Calculated properties

Formula & Space group & System & Functional & Remark & Result \\
\hline
Ti$_{2}$CGe MAX phase & - & uniaxial [0001] strain of -1.5% & LAK & doubtful & DOS at the Fermi level 0.352 states/eV per atom \\
SrHfBi2Sb4 & P4/mmm & +3% biaxial strain in the (001) plane & r²SCAN & doubtful & DOS at the Fermi level 0.535 states/eV per atom \\
Cu5AgSn2 & Pmm2 & - & PBEsol & - & DOS at the Fermi level 0.256 states/eV per atom \\
MoO3 & Pm-3m & - & PBE & - & DOS at the Fermi level 0.182 states/eV per atom; average band velocity magnitude at E$_{F}$ 1.935 10⁵ m/s \\
PtZnGe2 & P-3m1 & - & LDA & - & DOS at the Fermi level 0.419 states/eV per atom; average band velocity magnitude at E$_{F}$ 7.833 10⁵ m/s \\
tetragonal Zr$_{2}$CN & P4/mmm & [100] axis strained by +2.25%, remaining dimensions unchanged & vdW-DF-cx & - & DOS at the Fermi level 0.248 states/eV per atom; average band velocity magnitude at E$_{F}$ 7.880 10⁵ m/s; strain energy E$_{s}$ 9.176 meV per atom; σ (uniaxial, tension positive) 10.12 GPa \\
GeSb & P4/mmm & - & r²SCAN & - & DOS at the Fermi level 0.502 states/eV per atom; average band velocity magnitude at E$_{F}$ 12.23 10⁵ m/s \\
RuPO$_{3}$ & - & isolated sheet & PBEsol & - & DOS at the Fermi level 0.240 states/eV per atom; largest on-site spin moment 0.684 μ_B \\
monoclinic Cu$_{7}$Ga & P2/m & - & PBEsol & - & DOS at the Fermi level 0.328 states/eV per atom \\
HfTiN2 & Pmmn & at 4.5 GPa & WC & - & DOS at the Fermi level 0.294 states/eV per atom \\
trigonal Ga$_{3}$AsSb$_{2}$ & P3m1 & - & LDA & - & DOS at the Fermi level 0.026 states/eV per atom \\
rock-salt InN & Fm$\bar{3}$m & under +1.5% shear between [110] and [001] & PBEsol & - & DOS at the Fermi level 0.005 states/eV per atom; strain energy E$_{s}$ 1.094 meV per atom; shear stress 1.871 GPa \\